Relaxed structures from a DFT study of an O vacancy near the interface of SiO2 on Si0.5Ge0.5(001) strained to Si

They can include metastable forms and reference structures, such as a clean host or a free molecule. Learned potentials proposed many of the starting structures, and made any amorphous part.

A reaction's end (FGe44H7O68Si89), relaxed in r2SCAN:
209
Lattice="10.8886 0 0 0 10.8886 0 0.5626 0.159 30.5215" pbc="T T T"
O 2.874 8.152 0.125
O 8.388 2.664 0.243
Si 4.389 4.144 0.609
Si 1.698 7.082 0.58
Si 3.95 9.311 0.615
Si 1.331 1.23 0.691
Si 9.147 9.107 0.737
Si 7.288 1.541 0.751
Si 9.459 3.782 0.822
Si 7.51 7.35 0.758
Si 2.801 5.389 1.864
Ge 5.629 8.222 1.944
Ge 5.718 2.797 2.03
Si 8.323 5.491 1.989
Ge 0.145 8.229 1.958
Si 2.823 10.87 1.993
Si 8.282 10.819 2.111
Ge 0.117 2.628 2.159
Ge 4.212 6.755 3.305
Ge 4.226 1.382 3.356
Si 1.539 4.075 3.394
Ge 9.72 6.786 3.427
Si 1.5 9.547 3.426
Ge 9.63 1.262 3.55
Si 7.024 4.152 3.462
Si 6.887 9.548 3.486
Si 2.883 8.167 4.745
Si 2.895 2.757 4.791
Ge 5.564 5.424 4.832
Si 8.313 8.185 4.799
Si 8.327 2.757 4.851
Ge 0.177 5.388 4.854
Ge 0.152 10.804 4.926
Ge 5.538 10.891 4.874
Ge 1.556 1.373 6.231
Si 4.203 4.074 6.243
Ge 1.577 6.807 6.22
Ge 6.981 6.814 6.23
Si 4.162 9.5 6.225
Ge 6.973 1.387 6.252
Si 9.668 4.057 6.262
Si 9.621 9.478 6.277
Si 8.307 5.396 7.63
Ge 5.582 8.201 7.647
Si 2.846 10.842 7.637
Ge 0.165 2.733 7.675
Ge 5.593 2.763 7.667
Si 2.877 5.412 7.652
Ge 0.157 8.161 7.651
Si 8.298 10.857 7.653
Ge 4.19 1.345 9.028
Ge 9.658 6.755 9.043
Ge 9.642 1.337 9.083
Si 1.555 4.071 9.067
Si 6.992 4.083 9.076
Ge 4.21 6.794 9.08
Si 1.518 9.517 9.063
Si 6.958 9.537 9.066
Si 8.309 8.156 10.411
Si 2.895 2.732 10.461
Si 8.312 2.742 10.494
Ge 5.611 5.401 10.496
Ge 11.041 5.372 10.471
Si 2.857 8.196 10.475
Ge 11.033 10.831 10.498
Ge 5.56 10.879 10.464
Si 9.607 9.463 11.84
Ge 1.572 1.347 11.877
Ge 6.92 1.385 11.901
Si 4.229 4.049 11.894
Si 9.672 4.058 11.905
Ge 1.542 6.766 11.876
Ge 7.017 6.803 11.889
Si 4.179 9.559 11.877
Ge 5.595 8.231 13.223
Si 8.228 10.782 13.198
Ge 11.082 2.722 13.288
Si 2.922 5.398 13.281
Si 8.351 5.405 13.314
Ge 10.958 8.099 13.252
Si 2.876 10.875 13.348
Ge 5.561 2.766 13.411
Ge 9.616 1.233 14.515
Si 1.478 9.424 14.584
Si 1.605 4.069 14.687
Ge 4.284 6.833 14.653
Si 6.923 9.517 14.703
Si 7.028 4.131 14.765
Ge 9.632 6.766 14.816
Ge 4.181 1.358 14.878
Si 10.942 10.7 15.873
Si 8.377 2.634 15.979
Si 2.827 8.151 16.002
Ge 11.141 5.377 16.135
Ge 5.834 5.694 16.156
Si 8.228 8.207 16.153
Ge 5.625 10.829 16.232
Si 3.03 2.976 16.258
O 1.086 0.861 16.595
Si 10.082 3.587 17.254
Si 7.323 1.139 17.44
Si 4.252 4.584 17.387
Si 1.856 6.571 17.433
Si 4.017 9.523 17.447
Si 9.442 9.736 17.383
Si 0.801 1.982 17.73
O 2.294 2.638 17.741
Ge 6.912 7.147 17.896
O 8.437 10.923 17.941
O 3.104 5.633 17.957
H 3.108 10.536 18.041
H 9.656 3.955 18.616
O 6.817 1.991 18.738
O 5.051 3.986 18.677
O 10.033 8.953 18.702
O 1.175 7.213 18.774
O 11.191 1.193 19.051
Si 5.286 8.481 19.112
Si 6.349 3.379 19.42
O 9.676 6.39 19.443
O 7.59 4.434 19.486
Si 10.677 7.675 19.462
Si 8.104 5.979 19.681
O 5.954 9.886 19.759
F 2.641 9.335 20.239
Si 10.879 1.303 20.628
H 2.404 8.519 20.638
O 5.855 3.059 20.909
O 9.283 1.272 20.977
O 11.057 8.183 20.962
O 0.645 2.686 21.117
O 4.579 0.774 21.332
O 7.955 6.272 21.288
Si 5.632 10.444 21.253
O 0.621 10.871 21.323
Si 4.717 7.707 21.381
O 3.249 2.99 21.498
O 3.164 7.227 21.695
Si 4.69 2.334 21.754
O 1.637 5.024 21.824
O 6.992 0.144 21.875
Si 10.858 9.506 21.893
Si 1.771 3.403 22.016
Si 8.562 0.328 22.093
O 5.036 9.163 22.07
O 9.261 9.751 22.051
O 5.605 6.607 22.176
Si 7.064 6.079 22.63
Si 2.439 6.136 22.678
O 6.987 4.532 23.119
O 5.172 2.534 23.291
O 0.659 9.259 23.325
O 8.783 0.987 23.546
O 1.474 2.918 23.525
O 3.555 5.333 23.536
O 1.491 6.846 23.762
O 7.624 6.954 23.881
Si 6.197 3.499 24.097
H 1.934 3.319 24.27
Si 0.654 8.063 24.406
O 10.043 7.563 24.654
O 7.21 2.567 24.94
Si 8.118 1.228 24.991
Si 3.932 5.163 25.094
O 5.336 4.38 25.151
Si 8.577 7.184 25.174
O 7.224 10.816 25.406
O 2.728 4.271 25.74
O 4.063 6.608 25.786
O 1.292 8.558 25.792
O 9.342 1.463 26.02
O 8.684 5.799 26.024
O 8.034 8.393 26.123
O 5.494 8.829 26.19
H 2.754 10.575 26.253
Si 6.934 9.561 26.398
O 0.786 2.715 26.64
Si 4.572 7.681 26.886
Si 2.118 9.417 26.89
Si 10.189 2.252 27.139
Si 2.069 3.601 27.065
O 9.383 3.62 27.5
Si 8.988 5.198 27.498
O 3.271 8.428 27.503
O 3.182 2.661 27.759
O 5.363 4.16 27.903
O 6.957 10.177 27.906
O 5.427 6.845 27.993
O 1.104 9.945 28.04
O 1.669 4.795 28.07
O 5.407 1.451 28.24
O 10.224 6.045 28.157
O 10.395 1.198 28.361
O 7.643 5.386 28.37
Si 4.614 2.839 28.487
Si 6.05 5.47 28.591
Si 6.191 0.231 28.98
Si 0.612 5.543 29.034
Si 11.042 10.764 29.062
O 9.922 9.757 29.679
O 1.424 6.733 29.77
O 5.134 10.204 29.805
H 7.762 7.288 29.851
O 7.273 0.921 29.957
O 4.437 3.147 30.071
O 10.925 4.478 30.095
H 2.462 2.281 30.203
O 5.747 5.407 30.191
O 0.98 0.316 30.375

A reaction's end (FGe44H7O68Si89), relaxed in r2SCAN:
209
Lattice="10.8886 0 0 0 10.8886 0 0.5626 0.159 30.5215" pbc="T T T"
O 2.832 8.162 0.103
O 8.348 2.674 0.254
Si 1.652 7.094 0.559
Si 3.902 9.327 0.598
Si 1.295 1.252 0.712
Si 4.391 4.16 0.67
Si 7.256 1.549 0.769
Si 9.409 3.797 0.836
Si 7.493 7.353 0.76
Si 9.124 9.113 0.751
Si 2.775 5.412 1.86
Ge 5.603 8.243 1.917
Si 8.298 5.505 2.009
Ge 0.131 8.242 1.961
Si 2.794 10.879 1.994
Ge 5.717 2.809 2.073
Si 8.269 10.832 2.116
Ge 0.089 2.657 2.164
Ge 4.2 6.775 3.291
Ge 4.212 1.384 3.355
Si 1.529 4.09 3.39
Ge 9.718 6.794 3.426
Si 1.492 9.554 3.429
Si 7.025 4.165 3.49
Si 6.874 9.553 3.472
Ge 9.62 1.275 3.551
Si 2.888 8.184 4.739
Si 2.894 2.771 4.78
Ge 5.558 5.45 4.827
Si 8.314 8.199 4.783
Si 8.336 2.771 4.861
Ge 0.183 5.405 4.851
Ge 0.154 10.822 4.921
Ge 5.54 10.903 4.864
Ge 1.569 1.386 6.219
Ge 6.981 1.394 6.242
Si 4.209 4.087 6.228
Ge 1.591 6.819 6.21
Ge 6.995 6.829 6.214
Si 4.177 9.513 6.214
Si 9.688 4.071 6.258
Si 9.629 9.488 6.261
Ge 5.612 2.782 7.647
Si 2.898 5.428 7.637
Si 8.329 5.417 7.612
Ge 0.177 8.179 7.631
Ge 5.612 8.223 7.625
Si 2.87 10.861 7.62
Si 8.317 10.87 7.637
Ge 0.192 2.751 7.662
Ge 4.221 1.36 9.009
Si 7.023 4.098 9.049
Ge 4.25 6.81 9.045
Ge 9.689 6.769 9.023
Si 1.551 9.53 9.036
Ge 9.674 1.348 9.054
Si 1.587 4.084 9.051
Si 6.989 9.551 9.05
Si 2.937 2.751 10.44
Ge 0.194 5.392 10.449
Si 2.912 8.216 10.433
Si 8.351 8.176 10.389
Ge 5.601 10.9 10.444
Si 8.354 2.76 10.457
Ge 5.652 5.426 10.462
Ge 11.075 10.85 10.464
Ge 1.62 1.356 11.845
Ge 1.615 6.782 11.826
Si 9.663 9.482 11.807
Si 4.226 9.573 11.85
Ge 6.977 1.407 11.866
Si 4.282 4.073 11.858
Si 9.72 4.063 11.872
Ge 7.064 6.815 11.858
Si 2.979 5.416 13.246
Ge 11.053 8.128 13.187
Ge 5.652 8.25 13.189
Si 8.298 10.816 13.16
Ge 0.248 2.729 13.254
Si 8.406 5.414 13.271
Si 2.929 10.894 13.318
Ge 5.63 2.801 13.363
Ge 9.691 1.243 14.503
Si 1.67 4.067 14.643
Ge 4.345 6.848 14.616
Si 1.536 9.448 14.563
Si 7.002 9.541 14.646
Si 7.094 4.146 14.736
Ge 9.755 6.764 14.71
Ge 4.246 1.399 14.814
Si 11.023 10.728 15.883
Si 8.466 2.663 15.957
Si 2.892 8.172 15.967
Si 8.416 8.245 16.001
Ge 0.323 5.373 16.08
Ge 5.907 5.718 16.111
Ge 5.71 10.896 16.149
Si 3.101 2.996 16.216
O 1.168 0.879 16.615
Si 10.166 3.6 17.258
Si 4.319 4.608 17.348
Si 4.129 9.575 17.343
Si 7.406 1.165 17.398
Si 1.909 6.576 17.381
Si 9.525 9.745 17.364
O 2.386 2.664 17.715
Ge 7.161 7.17 17.683
Si 0.899 1.993 17.764
O 3.145 5.629 17.903
O 8.476 10.906 17.907
H 3.238 10.483 18.118
O 5.101 3.972 18.627
H 9.71 4.022 18.594
O 6.9 2.006 18.704
O 1.167 7.174 18.698
O 10.054 8.928 18.689
Si 5.485 8.407 18.78
O 0.468 1.199 19.113
Si 6.401 3.389 19.382
H 5.012 7.139 19.378
O 7.613 4.474 19.462
Si 10.722 7.659 19.458
O 9.678 6.408 19.569
Si 8.085 6.033 19.656
O 5.939 9.512 19.936
F 3.599 8.2 20.585
Si 11.007 1.248 20.693
O 5.902 3.042 20.863
O 11.194 8.16 20.921
O 9.404 1.175 21.003
O 4.682 0.733 21.209
O 0.699 2.655 21.216
O 7.704 6.385 21.217
Si 5.67 10.34 21.304
O 3.293 2.959 21.441
O 0.765 10.803 21.384
Si 4.736 2.29 21.68
O 7.086 10.916 21.801
Si 10.987 9.414 21.919
O 1.69 5.023 21.972
Si 4.271 7.912 22.001
O 9.384 9.658 22.041
Si 8.649 0.211 22.081
Si 1.858 3.382 22.072
O 5.351 6.722 22.141
O 4.995 9.305 22.382
Si 6.825 6.169 22.567
O 2.947 7.455 22.773
O 6.783 4.612 23.03
Si 2.251 6.035 23.114
O 5.177 2.474 23.235
O 0.727 9.04 23.357
O 8.816 0.831 23.559
O 1.631 2.824 23.571
O 3.45 5.161 23.757
O 7.38 6.99 23.864
Si 6.174 3.48 24.029
O 1.09 6.478 24.147
H 2.119 3.184 24.318
Si 0.457 7.935 24.509
O 9.765 7.719 24.587
O 7.287 2.575 24.767
Si 8.096 1.186 24.952
Si 8.361 7.21 25.145
O 5.372 4.255 25.208
Si 3.966 5.032 25.272
O 7.117 10.839 25.399
O 2.794 4.123 25.918
O 4.103 6.512 25.89
O 1.038 8.462 25.912
O 9.282 1.43 26.024
O 8.578 5.824 25.979
O 7.82 8.372 26.146
H 2.622 10.431 26.133
O 5.327 8.889 26.25
Si 6.791 9.598 26.407
O 0.723 2.674 26.701
Si 1.974 9.354 26.889
Si 4.484 7.68 26.951
Si 10.1 2.243 27.148
Si 1.998 3.535 27.188
O 9.297 3.63 27.443
Si 8.895 5.208 27.451
O 3.12 8.355 27.506
O 6.883 10.223 27.905
O 3.06 2.601 27.969
O 5.174 4.234 27.955
O 1.054 10.011 28.048
O 1.578 4.795 28.095
O 10.13 6.048 28.128
O 5.36 6.917 28.096
O 5.388 1.519 28.252
O 7.54 5.37 28.316
O 10.274 1.211 28.394
Si 4.539 2.858 28.569
Si 5.966 5.503 28.627
Si 6.134 0.273 28.991
Si 11.405 5.569 29.028
Si 10.978 10.799 29.078
O 9.89 9.758 29.693
O 1.338 6.759 29.764
H 7.782 7.263 29.848
O 5.056 10.246 29.788
O 7.219 0.924 29.989
O 10.834 4.511 30.095
O 4.457 3.131 30.161
O 5.747 5.411 30.235
H 2.45 2.315 30.255
O 0.922 0.371 30.379

A reaction's end (FGe44H7O68Si89), relaxed in r2SCAN:
209
Lattice="10.8886 0 0 0 10.8886 0 0.5626 0.159 30.5215" pbc="T T T"
O 2.87 8.155 0.122
O 8.382 2.668 0.243
Si 4.391 4.149 0.611
Si 1.692 7.086 0.577
Si 3.946 9.314 0.612
Si 1.329 1.236 0.692
Si 9.144 9.111 0.734
Si 7.284 1.544 0.752
Si 9.452 3.788 0.819
Si 7.508 7.353 0.755
Si 2.799 5.393 1.861
Ge 5.626 8.225 1.94
Ge 5.717 2.801 2.033
Si 8.319 5.495 1.988
Ge 0.142 8.233 1.957
Si 2.821 10.872 1.992
Si 8.28 10.822 2.11
Ge 0.113 2.635 2.156
Ge 4.21 6.758 3.302
Ge 4.224 1.384 3.354
Si 1.538 4.078 3.391
Ge 9.718 6.789 3.425
Si 1.498 9.55 3.425
Ge 9.629 1.266 3.547
Si 7.023 4.155 3.463
Si 6.885 9.549 3.483
Si 2.881 8.169 4.741
Si 2.892 2.759 4.788
Si 8.326 2.759 4.849
Ge 5.561 5.427 4.83
Si 8.311 8.186 4.796
Ge 0.176 5.39 4.851
Ge 0.15 10.806 4.923
Ge 5.537 10.893 4.872
Ge 1.554 1.374 6.228
Ge 6.972 1.387 6.249
Si 4.201 4.075 6.24
Ge 1.576 6.809 6.217
Ge 6.979 6.815 6.227
Si 4.161 9.501 6.222
Si 9.668 4.058 6.259
Si 9.62 9.48 6.273
Si 2.876 5.412 7.649
Si 8.305 5.397 7.627
Ge 0.156 8.161 7.646
Ge 5.58 8.201 7.644
Si 2.844 10.842 7.633
Ge 0.164 2.733 7.673
Ge 5.592 2.763 7.663
Si 8.297 10.857 7.65
Ge 4.189 1.343 9.022
Ge 9.658 6.754 9.038
Ge 9.641 1.336 9.08
Si 1.554 4.07 9.063
Si 6.991 4.083 9.072
Ge 4.209 6.794 9.078
Si 1.518 9.517 9.059
Si 6.957 9.537 9.062
Si 8.308 8.155 10.405
Si 2.895 2.729 10.455
Si 8.311 2.741 10.49
Ge 5.611 5.401 10.492
Ge 11.04 5.37 10.466
Si 2.855 8.195 10.472
Ge 11.032 10.828 10.495
Ge 5.559 10.877 10.46
Si 9.605 9.46 11.835
Ge 1.573 1.344 11.872
Ge 6.92 1.384 11.896
Si 4.228 4.046 11.887
Si 9.672 4.056 11.902
Ge 1.538 6.764 11.873
Ge 7.018 6.801 11.886
Si 4.18 9.555 11.874
Ge 10.951 8.094 13.25
Ge 5.597 8.228 13.22
Si 8.226 10.78 13.191
Ge 11.081 2.717 13.282
Si 2.92 5.393 13.271
Si 8.351 5.403 13.312
Si 2.876 10.871 13.342
Ge 5.563 2.766 13.406
Ge 9.616 1.227 14.509
Ge 4.287 6.821 14.642
Si 1.477 9.418 14.575
Si 1.603 4.064 14.679
Si 6.925 9.514 14.7
Si 7.03 4.129 14.763
Ge 9.626 6.762 14.821
Ge 4.185 1.353 14.869
Si 10.94 10.691 15.864
Si 8.379 2.628 15.975
Si 2.829 8.138 15.983
Ge 11.141 5.369 16.132
Si 3.036 2.973 16.242
Ge 5.835 5.692 16.154
Si 8.218 8.204 16.161
Ge 5.628 10.826 16.227
O 1.081 0.856 16.585
Si 10.081 3.579 17.255
Si 7.327 1.135 17.439
Si 4.254 4.577 17.382
Si 1.86 6.564 17.423
Si 4.003 9.525 17.422
Si 9.444 9.729 17.383
Si 0.808 1.98 17.717
O 2.301 2.631 17.727
O 3.104 5.623 17.949
Ge 6.877 7.164 17.901
O 8.446 10.923 17.942
H 3.074 10.549 17.959
H 9.66 3.94 18.621
O 6.83 1.99 18.739
O 5.046 3.968 18.672
O 10.045 8.959 18.706
O 1.173 7.214 18.751
O 11.236 1.184 19.054
Si 5.233 8.493 19.121
Si 6.355 3.381 19.412
O 9.664 6.383 19.398
Si 10.678 7.658 19.446
O 7.587 4.444 19.462
Si 8.092 5.992 19.666
O 5.926 9.891 19.756
F 2.799 9.708 20.303
Si 10.913 1.269 20.625
H 2.117 10.258 20.666
O 5.883 3.068 20.91
O 9.333 1.22 20.99
O 11.016 8.129 20.964
O 0.692 2.618 21.166
O 7.961 6.283 21.274
Si 5.629 10.438 21.259
O 0.679 10.78 21.255
O 4.605 0.791 21.367
Si 4.649 7.724 21.387
O 3.279 3.002 21.499
O 3.139 7.22 21.744
Si 4.722 2.353 21.768
O 1.625 4.995 21.861
Si 10.867 9.435 21.9
O 7.015 11.001 21.857
Si 1.805 3.383 22.049
Si 8.573 0.309 22.111
O 5.598 6.627 22.133
O 5.027 9.168 22.081
O 9.294 9.745 22.099
Si 7.051 6.109 22.609
Si 2.432 6.122 22.699
O 6.988 4.566 23.118
O 5.196 2.559 23.304
O 0.707 9.224 23.314
O 8.773 1.001 23.548
O 3.557 5.314 23.549
O 1.539 2.872 23.554
O 1.476 6.798 23.808
O 7.61 6.985 23.863
Si 6.214 3.533 24.107
H 1.975 3.3 24.299
Si 0.66 8.042 24.417
O 10.028 7.59 24.637
O 7.231 2.6 24.947
Si 8.115 1.246 24.998
Si 3.937 5.168 25.105
O 5.354 4.405 25.168
Si 8.564 7.205 25.158
O 7.208 10.84 25.409
O 2.743 4.268 25.758
O 4.054 6.62 25.787
O 1.279 8.553 25.805
O 9.346 1.463 26.021
O 8.676 5.82 26.01
O 8.025 8.413 26.11
O 5.485 8.842 26.193
H 2.746 10.572 26.239
Si 6.925 9.577 26.395
O 0.786 2.721 26.642
Si 4.566 7.691 26.888
Si 2.111 9.422 26.892
Si 10.187 2.262 27.139
Si 2.069 3.604 27.076
O 9.378 3.633 27.482
Si 8.982 5.212 27.482
O 3.265 8.437 27.509
O 3.174 2.659 27.777
O 5.353 4.165 27.906
O 6.956 10.185 27.905
O 5.42 6.851 27.993
O 1.1 9.963 28.037
O 1.665 4.8 28.075
O 10.22 6.054 28.144
O 5.406 1.457 28.24
O 10.389 1.212 28.366
O 7.637 5.393 28.356
Si 4.611 2.841 28.493
Si 6.045 5.475 28.588
Si 6.188 0.236 28.981
Si 0.602 5.552 29.03
Si 11.037 10.776 29.063
O 9.919 9.765 29.677
O 1.414 6.742 29.768
H 7.763 7.288 29.847
O 5.13 10.207 29.802
O 7.268 0.923 29.96
O 4.44 3.147 30.078
O 10.909 4.488 30.089
H 2.464 2.287 30.206
O 5.749 5.41 30.189
O 0.976 0.325 30.376

A reaction's end (FGe44H7O68Si89), relaxed in r2SCAN:
209
Lattice="10.8886 0 0 0 10.8886 0 0.5626 0.159 30.5215" pbc="T T T"
O 2.839 8.162 0.107
O 8.355 2.673 0.252
Si 1.661 7.092 0.561
Si 3.909 9.328 0.6
Si 1.298 1.253 0.707
Si 4.394 4.16 0.659
Si 9.127 9.112 0.748
Si 7.262 1.548 0.767
Si 9.418 3.795 0.834
Si 7.495 7.353 0.757
Si 2.781 5.409 1.859
Ge 5.607 8.242 1.917
Si 8.301 5.503 2.003
Ge 0.133 8.24 1.958
Si 2.796 10.88 1.991
Ge 5.719 2.809 2.066
Si 8.272 10.83 2.114
Ge 0.092 2.653 2.165
Ge 4.202 6.774 3.29
Ge 4.214 1.385 3.351
Si 1.531 4.09 3.388
Ge 9.718 6.793 3.422
Si 1.492 9.554 3.426
Si 7.024 4.165 3.484
Si 6.875 9.553 3.471
Ge 9.621 1.273 3.55
Si 2.887 8.182 4.736
Si 2.893 2.769 4.777
Ge 0.181 5.403 4.847
Ge 5.557 5.447 4.824
Si 8.313 8.197 4.78
Si 8.333 2.769 4.856
Ge 0.153 10.818 4.919
Ge 5.538 10.902 4.861
Ge 1.566 1.384 6.216
Ge 6.977 1.393 6.239
Si 4.207 4.085 6.225
Ge 1.587 6.818 6.206
Ge 6.992 6.827 6.211
Si 4.173 9.511 6.212
Si 9.684 4.069 6.254
Si 9.625 9.486 6.259
Ge 5.606 2.779 7.645
Si 2.892 5.425 7.633
Si 8.324 5.414 7.61
Ge 0.172 8.175 7.629
Ge 5.607 8.219 7.622
Si 2.865 10.859 7.617
Si 8.312 10.868 7.633
Ge 0.187 2.748 7.658
Ge 4.213 1.358 9.006
Si 1.58 4.081 9.048
Si 7.015 4.096 9.046
Ge 4.243 6.806 9.041
Ge 9.682 6.767 9.021
Si 1.543 9.528 9.033
Si 6.982 9.548 9.046
Ge 9.667 1.346 9.05
Si 2.928 2.747 10.439
Ge 11.073 5.387 10.445
Si 2.903 8.212 10.428
Si 8.341 8.172 10.386
Ge 5.592 10.897 10.44
Si 8.345 2.757 10.451
Ge 5.641 5.42 10.46
Ge 11.065 10.846 10.462
Ge 1.609 1.353 11.842
Ge 1.606 6.779 11.82
Si 9.65 9.479 11.805
Si 4.215 9.569 11.844
Ge 6.966 1.406 11.86
Si 4.271 4.069 11.86
Si 9.708 4.06 11.867
Ge 7.051 6.812 11.854
Ge 11.123 2.727 13.249
Si 2.966 5.415 13.245
Ge 11.043 8.123 13.179
Ge 5.638 8.246 13.186
Si 8.281 10.814 13.157
Si 8.389 5.408 13.265
Si 2.917 10.886 13.313
Ge 5.619 2.792 13.363
Ge 9.675 1.241 14.498
Si 1.654 4.066 14.638
Ge 4.333 6.846 14.617
Si 1.522 9.442 14.559
Si 6.982 9.542 14.644
Si 7.077 4.143 14.735
Ge 9.739 6.761 14.697
Ge 4.232 1.388 14.811
Si 11.012 10.729 15.873
Si 8.45 2.658 15.953
Si 2.872 8.164 15.969
Si 8.415 8.257 15.982
Ge 0.297 5.369 16.072
Ge 5.896 5.719 16.113
Si 3.092 2.993 16.203
Ge 5.69 10.886 16.163
O 1.161 0.884 16.593
Si 10.15 3.594 17.255
Si 4.303 4.601 17.344
Si 7.395 1.163 17.401
Si 1.881 6.563 17.375
Si 4.083 9.578 17.361
Si 9.52 9.748 17.359
Si 0.892 1.993 17.748
O 2.379 2.661 17.703
Ge 7.174 7.175 17.662
O 3.102 5.596 17.88
O 8.464 10.9 17.906
H 3.196 10.496 18.127
O 5.079 3.944 18.614
H 9.697 4.013 18.593
O 6.9 2.006 18.708
O 1.159 7.17 18.702
O 10.046 8.924 18.68
Si 5.506 8.43 18.758
O 0.46 1.19 19.091
Si 6.387 3.391 19.376
O 7.592 4.486 19.438
F 5.024 7.012 19.4
Si 10.709 7.655 19.457
O 9.663 6.408 19.564
Si 8.067 6.039 19.658
O 5.909 9.492 19.947
H 3.79 8.205 20.609
Si 11.01 1.243 20.674
O 5.902 3.054 20.862
O 11.18 8.162 20.918
O 9.41 1.177 20.991
O 4.687 0.741 21.207
O 0.709 2.647 21.193
O 7.686 6.39 21.214
Si 5.664 10.341 21.323
O 3.297 2.963 21.447
O 0.771 10.797 21.358
Si 4.741 2.297 21.683
O 7.094 10.918 21.767
Si 4.295 7.917 21.944
Si 10.989 9.42 21.916
O 1.67 5.014 21.951
Si 8.65 0.224 22.075
Si 1.854 3.38 22.063
O 9.389 9.672 22.054
O 5.365 6.735 22.251
O 5.005 9.318 22.409
Si 6.843 6.173 22.593
O 2.914 7.456 22.636
O 6.821 4.608 23.042
Si 2.247 6.051 23.062
O 5.192 2.479 23.234
O 0.741 9.062 23.349
O 8.794 0.863 23.545
O 1.618 2.824 23.561
O 3.44 5.19 23.733
O 7.451 6.986 23.868
Si 6.181 3.489 24.036
O 1.108 6.503 24.118
H 2.093 3.195 24.311
Si 0.494 7.958 24.508
O 9.806 7.752 24.635
O 7.271 2.578 24.802
Si 8.096 1.194 24.955
O 5.361 4.281 25.19
Si 3.953 5.055 25.246
Si 8.401 7.216 25.163
O 7.137 10.832 25.401
O 2.789 4.137 25.898
O 4.088 6.528 25.883
O 1.11 8.482 25.894
O 9.296 1.435 26.013
O 8.613 5.824 25.987
O 7.834 8.365 26.163
O 5.342 8.888 26.243
H 2.666 10.465 26.178
Si 6.806 9.593 26.408
O 0.735 2.674 26.693
Si 4.498 7.682 26.947
Si 2.013 9.37 26.903
Si 10.114 2.241 27.141
Si 2.01 3.54 27.174
O 9.314 3.626 27.449
Si 8.915 5.205 27.458
O 3.151 8.369 27.527
O 3.076 2.604 27.947
O 5.197 4.226 27.946
O 6.891 10.22 27.907
O 1.593 4.792 28.092
O 10.146 6.045 28.14
O 5.379 6.908 28.08
O 1.065 10.001 28.054
O 5.396 1.514 28.25
O 7.557 5.366 28.319
O 10.285 1.204 28.384
Si 4.55 2.857 28.558
Si 5.981 5.498 28.618
Si 6.142 0.27 28.99
Si 11.423 5.563 29.032
Si 10.985 10.794 29.076
O 9.894 9.758 29.691
O 1.354 6.753 29.765
H 7.78 7.266 29.846
O 5.064 10.246 29.791
O 7.226 0.922 29.988
O 10.855 4.503 30.099
H 2.449 2.315 30.247
O 4.456 3.133 30.151
O 5.751 5.411 30.227
O 0.923 0.37 30.381
